Simulation summary

Within r2SCAN, W substituting for Mo in Mo2MgSi2 in P4/mbm (1 in 12) is found to have a lattice constant a of 6.605 Å, a lattice constant c of 3.324 Å, a mean distance from the doped site to its 6 nearest neighbours of 2.562 Å and a change in volume per atom of -0.006 %.

Within HSE06, a neutral Pd-on-Mg antisite in Mg3Y3PdCuAl in P3 (27-atom cell, from the pure elements) (remark: doubtful: it includes the strain energy of another functional's geometry) is found to have a formation energy of -1.0 eV.

The (10-11) surface of V6HfGe6 in P6/mmm (3.9 Å film) was studied in PBEsol, where its work function equals 4.6 eV.

S substituting for Se (5-fold site) in AgYSrSe3 in Cmcm (1 in 18) was studied in AM05 (remark: doubtful: it includes the strain energy of another functional's geometry), where its substitution energy equals -0.1 eV.